Computed values

orthorhombic CdSb2O4 (Pbcn, #60) | r²SCAN+D4 | volume: 17 Å^3/atom